DFT results

PBE0-D3(BJ)//ωB97X-D3(BJ) run on the gas-phase dissociative electron attachment e⁻ + 1-C4F8 → CF2CFCF2CF2⁻ + F, parent molecule: octafluoro-1-butene (remark: not checked against measurements) finished: reaction threshold energy from thermochemistry at 0 K = 3.47 eV
ωB97M-V//ωB97X-D3(BJ) run on gas-phase dipolar dissociation e⁻ + RuF3(NH2) → RuF3⁻ + NH2⁺ + e⁻ (remark: not checked against measurements; a ground state's spin is unsure) finished: reaction threshold energy from thermochemistry at 0 K = 10.40 eV
r²SCAN-D4//ωB97X-D3(BJ) run on Cl atom elimination from LaCl2(NCO) upon gas-phase electron capture to leave the LaCl(NCO)⁻ anion (remark: not checked against measurements) finished: reaction threshold energy from thermochemistry at 0 K = 4.00 eV
ωB97M-V//ωB97X-D3(BJ) run on dissociative electron ionisation of an isolated BHCl2 molecule into BHCl⁺, atomic chlorine and 2 outgoing electrons (remark: not checked against measurements) finished: reaction threshold energy from thermochemistry at 0 K = 12.73 eV
CCSD(T)//ωB97X-D3(BJ) run on the gas-phase dissociative ionization e⁻ + Si(NMe2) → Si⁺ + NMe2 + 2 e⁻ (remark: not checked against measurements) finished: reaction threshold energy from thermochemistry at 0 K = 12.06 eV
B2GP-PLYP-D3(BJ)//ωB97X-D3(BJ) run on gas-phase dissociative electron attachment e⁻ + GeEt2 → GeEt + C2H5⁻ (remark: not checked against measurements) finished: reaction threshold energy from thermochemistry at 0 K = 2.86 eV
r²SCAN-D4//ωB97X-D3(BJ) run on gas-phase ion-pair formation e⁻ + MoCp2(OMe) → MoCp(OMe)⁺ + Cp⁻ + e⁻ (remark: not checked against measurements) finished: reaction threshold energy from thermochemistry at 0 K = 7.26 eV
B2GP-PLYP-D3(BJ)//ωB97X-D3(BJ) run on the gas-phase ion-pair formation e⁻ + Si(NMe2)3(OMe) → Si(NMe2)2(OMe)⁺ + NMe2⁻ + e⁻ (remark: not checked against measurements) finished: reaction threshold energy from thermochemistry at 0 K = 9.01 eV
ωB97M-V//ωB97X-D3(BJ) run on dipolar dissociation (DD) channel e⁻ + SiHF2 → F⁻ + [SiHF]⁺ + e⁻ (gas phase) (remark: not checked against measurements) finished: reaction threshold energy from thermochemistry at 0 K = 11.15 eV
ωB97M-V//ωB97X-D3(BJ) run on gas-phase ion-pair formation e⁻ + TaF5(PMe3) → TaF4(PMe3)⁺ + F⁻ + e⁻ (remark: not checked against measurements) finished: reaction threshold energy from thermochemistry at 0 K = 8.96 eV
ωB97M-V//ωB97X-D3(BJ) run on gas-phase ion-pair formation e⁻ + SiMe2(SiH3) → SiMe2⁺ + SiH3⁻ + e⁻ (remark: not checked against measurements) finished: reaction threshold energy from thermochemistry at 0 K = 8.45 eV
r²SCAN-D4//ωB97X-D3(BJ) run on gas-phase dissociative ionization e⁻ + nOctSH → CH3CH2CH2CH2CH2CH2CH2CHSH + H⁺ + 2 e⁻, parent molecule: 1-octanethiol (remark: not checked against measurements) finished: reaction threshold energy from thermochemistry at 0 K = 17.32 eV
r²SCAN-D4//ωB97X-D3(BJ) run on gas-phase dissociative ionization e⁻ + SeH(tBu) → Se(tBu)⁺ + H + 2 e⁻ (remark: not checked against measurements) finished: reaction threshold energy from thermochemistry at 0 K = 11.50 eV
PBE0-D3(BJ)//ωB97X-D3(BJ) run on gas-phase ion-pair formation e⁻ + Hf(NMe2)(OMe) → Hf(OMe)⁺ + NMe2⁻ + e⁻ (remark: not checked against measurements) finished: reaction threshold energy from thermochemistry at 0 K = 9.49 eV
r²SCAN-D4//ωB97X-D3(BJ) run on the gas-phase ion-pair formation e⁻ + AlH2(OH2) → AlH2⁻ + H2O⁺ + e⁻ (remark: not checked against measurements) finished: reaction threshold energy from thermochemistry at 0 K = 12.09 eV
CCSD(T)//ωB97X-D3(BJ) run on the gas-phase dissociative ionization e⁻ + EtPO3H2 → PO(OH)2⁺ + C2H5 + 2 e⁻, parent molecule: ethylphosphonic acid (remark: not checked against measurements) finished: reaction threshold energy from thermochemistry at 0 K = 11.96 eV
r²SCAN-D4//ωB97X-D3(BJ) run on gas-phase dipolar dissociation e⁻ + IrBr(CO) → IrBr⁻ + CO⁺ + e⁻ (remark: not checked against measurements; a ground state's spin is unsure) finished: reaction threshold energy from thermochemistry at 0 K = 14.71 eV
ωB97M-V//ωB97X-D3(BJ) run on Cl atom elimination from ZrClBr upon gas-phase electron capture to leave the ZrBr⁻ anion (remark: not checked against measurements) finished: reaction threshold energy from thermochemistry at 0 K = 4.17 eV
B2GP-PLYP-D3(BJ)//ωB97X-D3(BJ) run on gas-phase ion-pair formation e⁻ + SiH3(NHtBu) → SiH2(NHtBu)⁺ + H⁻ + e⁻ (remark: not checked against measurements) finished: reaction threshold energy from thermochemistry at 0 K = 9.35 eV
PBE0-D3(BJ)//ωB97X-D3(BJ) run on the gas-phase ion-pair formation e⁻ + SnCl2(SMe2) → SnCl(SMe2)⁺ + Cl⁻ + e⁻ (remark: not checked against measurements) finished: reaction threshold energy from thermochemistry at 0 K = 6.66 eV
B2GP-PLYP-D3(BJ)//ωB97X-D3(BJ) run on gas-phase dissociative electron attachment e⁻ + AlMe2(NH2) → AlMe2⁻ + NH2 (remark: not checked against measurements) finished: reaction threshold energy from thermochemistry at 0 K = 3.85 eV
ωB97M-V//ωB97X-D3(BJ) run on gas-phase dissociative electron attachment e⁻ + Mo(NtBu)2(NH2) → Mo(NtBu)(NH2)⁻ + NtBu (remark: not checked against measurements) finished: reaction threshold energy from thermochemistry at 0 K = 3.75 eV
PBE0-D3(BJ)//ωB97X-D3(BJ) run on gas-phase dissociative ionization e⁻ + AlH2(hmds) → AlH2⁺ + hmds + 2 e⁻, hmds: bis(trimethylsilyl)amido (remark: not checked against measurements) finished: reaction threshold energy from thermochemistry at 0 K = 11.79 eV
PBE0-D3(BJ)//ωB97X-D3(BJ) run on gas-phase ion-pair formation e⁻ + Ti(tBu)Cl3 → Ti(tBu)Cl2⁺ + Cl⁻ + e⁻ (remark: not checked against measurements) finished: reaction threshold energy from thermochemistry at 0 K = 7.78 eV
r²SCAN-D4//ωB97X-D3(BJ) run on gas-phase reaction e + SiH3(OH) → SiH2(OH) + H⁺ + 2e (remark: not checked against measurements) finished: reaction threshold energy from thermochemistry at 0 K = 17.33 eV
B2GP-PLYP-D3(BJ)//ωB97X-D3(BJ) run on gas-phase ion-pair formation e⁻ + Sn(CH2tBu)Cl3 → Sn(CH2tBu)Cl2⁺ + Cl⁻ + e⁻ (remark: not checked against measurements) finished: reaction threshold energy from thermochemistry at 0 K = 7.53 eV
CCSD(T)//ωB97X-D3(BJ) run on dissociative electron attachment to gas-phase SiH3(NH2) producing SiH3⁻ and NH2 (remark: not checked against measurements) finished: reaction threshold energy from thermochemistry at 0 K = 2.96 eV
CCSD(T)//ωB97X-D3(BJ) run on Cl atom elimination from InCl3(CO) upon gas-phase electron capture to leave the InCl2(CO)⁻ anion (remark: not checked against measurements) finished: reaction threshold energy from thermochemistry at 0 K = 0.57 eV
B2GP-PLYP-D3(BJ)//ωB97X-D3(BJ) run on gas-phase dissociative electron attachment e⁻ + Cu(nacnac)(PH3) → Cu(PH3) + nacnac⁻, nacnac: N,N'-dimethyl-2,4-pentanediiminato (remark: not checked against measurements) finished: reaction threshold energy from thermochemistry at 0 K = 2.72 eV
PBE0-D3(BJ)//ωB97X-D3(BJ) run on gas-phase reaction e + MoH6 → MoH5⁺ + H + 2e with rearrangement of the fragment ion (remark: not checked against measurements) finished: reaction threshold energy from thermochemistry at 0 K = 9.93 eV
B2GP-PLYP-D3(BJ)//ωB97X-D3(BJ) run on the gas-phase dissociative ionization e⁻ + CClBr2I → CClBrI + Br⁺ + 2 e⁻ (remark: this method's mean absolute error is over its lab check's limit) finished: reaction threshold energy from thermochemistry at 0 K = 13.88 eV
r²SCAN-D4//ωB97X-D3(BJ) run on gas-phase dissociative ionization e⁻ + AlMe3(C2H4) → AlMe3⁺ + C2H4 + 2 e⁻ (remark: not checked against measurements) finished: reaction threshold energy from thermochemistry at 0 K = 8.99 eV